Computed values

formula & symmetry & system & functional & remark & formation energy [eV/atom] \\
\hline
Ta3MoO6 & R3 & - & r2SCAN & - & -2.19 \\
SnGeO4 & C2 & - & PBE & doubtful: it includes the strain energy of another functional's geometry & -1.44 \\
ordered Cd$_{0.5}$Zn$_{0.5}$O & Cmmm, #65 & - & SevenNet-l3i5 (machine-learned potential) & - & -1.19 \\
CeRuPO & P4/nmm, #129 & - & PBEsol & - & -2.09 \\
SrBiO$_2$Cl & Cmcm, #63 & - & PBEsol & doubtful: it includes the strain energy of another functional's geometry & -2.07 \\
ordered Al$_{0.625}$Ga$_{0.375}$As$_{0.5}$Sb$_{0.5}$ & Pm, #6 & - & PET-MAD-S 1.6 (machine-learned potential) & - & -0.35 \\
NbSSe & P-3m1 & - & PET-MAD-S 1.6 (machine-learned potential) & doubtful: it includes the strain energy of another functional's geometry & -1.08 \\
HfZrO4 & I41/a & - & PBE & doubtful: it includes the strain energy of another functional's geometry & -3.46 \\
ordered PbS$_{0.4}$Se$_{0.6}$ & I4/mmm, #139 & - & PBE & doubtful: it includes the strain energy of another functional's geometry & -0.55 \\
ordered H$_2$Cd$_{0.5}$Zn$_{0.5}$O$_2$ & P2/m, #10 & - & MACE-MPA-0+D3(BJ) (machine-learned potential) & - & -1.26 \\
scandium indium gallium oxide ScInGa$_2$O$_6$ & R3, #146 & - & PBE & - & -2.15 \\
Ag$_2$Au$_3$In$_5$ intermetallic & Pm, #6 & - & PBEsol & - & -0.11 \\
SnC$_3$Si$_8$ & Cm, #8 & - & r2SCAN & doubtful: it includes the strain energy of another functional's geometry & 0.15 \\
scandium bismuth aluminum oxide ScBi$_2$AlO$_6$ & R3, #146 & - & PBEsol & - & -2.29 \\
ordered CdS$_{0.75}$Te$_{0.25}$ & R$\bar{3}$m, #166 & - & AM05 & doubtful: it includes the strain energy of another functional's geometry & -0.43 \\
Pt4Te3SSe4 & - & sheet & PET-MAD-S 1.6 (machine-learned potential) & - & -0.41 \\
monoclinic AlGaO$_3$ & - & - & MACE-MPA-0 (machine-learned potential) & - & -2.60 \\
sodium lithium rhodium oxide Na$_2$LiRh$_3$O$_6$ & C2/m, #12 & - & revPBE & doubtful: it includes the strain energy of another functional's geometry & -1.07 \\
HfNiSi2 & Pmn21 & - & PBEsol & - & -0.66 \\
gold germanide AuGe$_2$ & Fm$\bar{3}$m, #225 & - & PBEsol & - & 0.05 \\
ordered Na$_2$Zn$_{0.5}$Cd$_{0.5}$S$_2$ & I222, #23 & - & PET-MAD-S 1.6+D3(BJ) (machine-learned potential) & - & -1.20 \\
BeGeAs$_2$ & R3m, #160 & - & SCAN & doubtful: it includes the strain energy of another functional's geometry & -0.18 \\
HfSnWGeO$_8$ & Imm2, #44 & - & TPSS & doubtful: it includes the strain energy of another functional's geometry & -2.11 \\
AlScSe3 & #156 & - & rev-vdW-DF2 & - & -1.29 \\
Mg$_3$Zn$_4$S$_3$Se$_4$ & Imm2, #44 & - & WC & doubtful: it includes the strain energy of another functional's geometry & -0.97 \\
Mg3Se2S & Cmc21 & - & WC & doubtful: it includes the strain energy of another functional's geometry & -1.31 \\
WSSe & P-3m1 & - & vdW-DF-cx & doubtful: it includes the strain energy of another functional's geometry & -0.77 \\
ordered Hf$_{0.75}$Zr$_{0.25}$Se$_2$ & - & 2D form & MACE-MPA-0 (machine-learned potential) & - & -1.35 \\
bismuth oxytelluride (Bi$_2$O$_2$Te) & I4/mmm, #139 & - & SevenNet-l3i5 (machine-learned potential) & - & -0.91 \\
cadmium mercury sulfide Cd$_2$HgS$_3$ & Cmc2$_1$, #36 & - & PBE & - & -0.49 \\
niobium titanium oxide NbTiO$_4$ & I$\bar{4}$m2, #119 & - & PBE & - & -2.78 \\
iron cobalt nickel oxide Fe$_2$CoNi$_3$O$_8$ & R$\bar{3}$m, #166 & - & PBEsol & doubtful & -1.05 \\